Computed values

- Co3PdSi4 in R3, +2% biaxial strain in the (10-10) plane, other dimensions held: WC density of states within about 0.2 eV of the Fermi level 0.443 states/eV per atom, energy relative to the unstrained cell 13.79 meV/atom, mean in-plane stress, positive in tension 8.871 GPa